DFT results

compound & space group & functional & remark & result \\
\hline
VS3 & P21/m, #11 & r2SCAN+rVV10 & without scattering by spins & lattice thermal conductivity along a at 300 K by the Boltzmann equation in r2SCAN 9.52 W/(m K); lattice thermal conductivity along b at 300 K by the Boltzmann equation in r2SCAN 13.35 W/(m K); lattice thermal conductivity along c at 300 K by the Boltzmann equation in r2SCAN 1.38 W/(m K); mean lattice thermal conductivity with one isotope of each element at 300 K by the Boltzmann equation in r2SCAN 8.09 W/(m K); lattice thermal conductivity in its best direction at 300 K by the Boltzmann equation in r2SCAN 13.35 W/(m K) \\
Au3Ag3Ge10P12 & C2, #5 & r2SCAN+rVV10 & - & lattice thermal conductivity along a at 300 K by the Boltzmann equation in r2SCAN 0.52 W/(m K); lattice thermal conductivity along b at 300 K by the Boltzmann equation in r2SCAN 0.58 W/(m K); lattice thermal conductivity along c at 300 K by the Boltzmann equation in r2SCAN 0.51 W/(m K); free path beyond which half of the heat is carried at 300 K by the Boltzmann equation in r2SCAN 1.2 nm; mean lattice thermal conductivity with one isotope of each element at 300 K by the Boltzmann equation in r2SCAN 0.54 W/(m K); share of the heat-carrying phonons' scattering that is by four-phonon collisions at 300 K by the Boltzmann equation in r2SCAN 24.8 % \\
Co2MgO4 & Pnma, #62 & r²SCAN & - & lattice thermal conductivity along a at 300 K by the Boltzmann equation in r2SCAN 6.82 W/(m K); lattice thermal conductivity along b at 300 K by the Boltzmann equation in r2SCAN 26.07 W/(m K); lattice thermal conductivity along c at 300 K by the Boltzmann equation in r2SCAN 9.68 W/(m K); free path beyond which half of the heat is carried at 300 K by the Boltzmann equation in r2SCAN 24.2 nm; mean lattice thermal conductivity with one isotope of each element at 300 K by the Boltzmann equation in r2SCAN 14.40 W/(m K); share of the heat-carrying phonons' scattering that is by four-phonon collisions at 300 K by the Boltzmann equation in r2SCAN 8.6 % \\
Au3AsS3 & P-3m1, #164 & r2SCAN+rVV10 & - & lattice thermal conductivity along a at 300 K by the Boltzmann equation in r2SCAN 1.19 W/(m K); lattice thermal conductivity along b at 300 K by the Boltzmann equation in r2SCAN 1.19 W/(m K); lattice thermal conductivity along c at 300 K by the Boltzmann equation in r2SCAN 0.66 W/(m K); free path beyond which half of the heat is carried at 300 K by the Boltzmann equation in r2SCAN 10.0 nm; mean lattice thermal conductivity with one isotope of each element at 300 K by the Boltzmann equation in r2SCAN 1.01 W/(m K); share of the heat-carrying phonons' scattering that is by four-phonon collisions at 300 K by the Boltzmann equation in r2SCAN 14.6 % \\
AuBa2As & R-3m, #166 & r2SCAN+rVV10 & - & lattice thermal conductivity along a at 300 K by the Boltzmann equation in r2SCAN 1.46 W/(m K); lattice thermal conductivity along b at 300 K by the Boltzmann equation in r2SCAN 1.46 W/(m K); lattice thermal conductivity along c at 300 K by the Boltzmann equation in r2SCAN 1.27 W/(m K); free path beyond which half of the heat is carried at 300 K by the Boltzmann equation in r2SCAN 9.9 nm; mean lattice thermal conductivity with one isotope of each element at 300 K by the Boltzmann equation in r2SCAN 1.40 W/(m K); share of the heat-carrying phonons' scattering that is by four-phonon collisions at 300 K by the Boltzmann equation in r2SCAN 9.0 % \\
Sr4Dy4AgCu2AuTe6Se6 & Pm & r2SCAN+rVV10 & - & lattice thermal conductivity along a at 300 K by the Boltzmann equation in r2SCAN 0.56 W/(m K); lattice thermal conductivity along b at 300 K by the Boltzmann equation in r2SCAN 0.98 W/(m K); lattice thermal conductivity along c at 300 K by the Boltzmann equation in r2SCAN 0.39 W/(m K); free path beyond which half of the heat is carried at 300 K by the Boltzmann equation in r2SCAN 4.8 nm; mean lattice thermal conductivity with one isotope of each element at 300 K by the Boltzmann equation in r2SCAN 0.65 W/(m K); share of the heat-carrying phonons' scattering that is by four-phonon collisions at 300 K by the Boltzmann equation in r2SCAN 14.0 % \\
Al3TlTe5 & P21, #4 & r²SCAN & - & lattice thermal conductivity along a at 300 K by the Boltzmann equation in r2SCAN 0.38 W/(m K); lattice thermal conductivity along b at 300 K by the Boltzmann equation in r2SCAN 0.49 W/(m K); lattice thermal conductivity along c at 300 K by the Boltzmann equation in r2SCAN 0.21 W/(m K); free path beyond which half of the heat is carried at 300 K by the Boltzmann equation in r2SCAN 2.5 nm; mean lattice thermal conductivity with one isotope of each element at 300 K by the Boltzmann equation in r2SCAN 0.36 W/(m K); share of the heat-carrying phonons' scattering that is by four-phonon collisions at 300 K by the Boltzmann equation in r2SCAN 26.1 % \\
PtSe & P42/mmc, #131 & r²SCAN & - & lattice thermal conductivity along a at 300 K by the Boltzmann equation in r2SCAN 39.62 W/(m K); lattice thermal conductivity along b at 300 K by the Boltzmann equation in r2SCAN 39.62 W/(m K); lattice thermal conductivity along c at 300 K by the Boltzmann equation in r2SCAN 34.49 W/(m K); free path beyond which half of the heat is carried at 300 K by the Boltzmann equation in r2SCAN 180.0 nm; mean lattice thermal conductivity with one isotope of each element at 300 K by the Boltzmann equation in r2SCAN 38.91 W/(m K); share of the heat-carrying phonons' scattering that is by four-phonon collisions at 300 K by the Boltzmann equation in r2SCAN 8.8 % \\
ScAgTe2 & P-421m, #113 & r²SCAN & - & lattice thermal conductivity along a at 300 K by the Boltzmann equation in r2SCAN 1.10 W/(m K); lattice thermal conductivity along b at 300 K by the Boltzmann equation in r2SCAN 1.10 W/(m K); lattice thermal conductivity along c at 300 K by the Boltzmann equation in r2SCAN 1.02 W/(m K); free path beyond which half of the heat is carried at 300 K by the Boltzmann equation in r2SCAN 17.7 nm; mean lattice thermal conductivity with one isotope of each element at 300 K by the Boltzmann equation in r2SCAN 1.08 W/(m K); share of the heat-carrying phonons' scattering that is by four-phonon collisions at 300 K by the Boltzmann equation in r2SCAN 14.4 % \\
Ge3TeSe2 & P3m1, #156 & r2SCAN+rVV10 & - & lattice thermal conductivity along a at 300 K by the Boltzmann equation in r2SCAN 2.55 W/(m K); lattice thermal conductivity along b at 300 K by the Boltzmann equation in r2SCAN 2.55 W/(m K); lattice thermal conductivity along c at 300 K by the Boltzmann equation in r2SCAN 1.23 W/(m K); free path beyond which half of the heat is carried at 300 K by the Boltzmann equation in r2SCAN 7.8 nm; mean lattice thermal conductivity with one isotope of each element at 300 K by the Boltzmann equation in r2SCAN 2.14 W/(m K); share of the heat-carrying phonons' scattering that is by four-phonon collisions at 300 K by the Boltzmann equation in r2SCAN 10.4 % \\
ordered Hg0.25Cd0.75Se & I-42m, #121 & r2SCAN+rVV10 & - & lattice thermal conductivity along a at 300 K by the Boltzmann equation in r2SCAN 1.07 W/(m K); lattice thermal conductivity along b at 300 K by the Boltzmann equation in r2SCAN 1.07 W/(m K); lattice thermal conductivity along c at 300 K by the Boltzmann equation in r2SCAN 1.10 W/(m K); free path beyond which half of the heat is carried at 300 K by the Boltzmann equation in r2SCAN 8.8 nm; mean lattice thermal conductivity with one isotope of each element at 300 K by the Boltzmann equation in r2SCAN 1.09 W/(m K); share of the heat-carrying phonons' scattering that is by four-phonon collisions in r2SCAN with dispersion forces at 300 K 43 % \\
TaAu2CuTe4 & P-42c, #112 & r²SCAN & - & lattice thermal conductivity along a at 300 K by the Boltzmann equation in r2SCAN 1.96 W/(m K); lattice thermal conductivity along b at 300 K by the Boltzmann equation in r2SCAN 1.96 W/(m K); lattice thermal conductivity along c at 300 K by the Boltzmann equation in r2SCAN 1.83 W/(m K); free path beyond which half of the heat is carried at 300 K by the Boltzmann equation in r2SCAN 132.4 nm; mean lattice thermal conductivity with one isotope of each element at 300 K by the Boltzmann equation in r2SCAN 1.92 W/(m K); share of the heat-carrying phonons' scattering that is by four-phonon collisions at 300 K by the Boltzmann equation in r2SCAN 13.2 % \\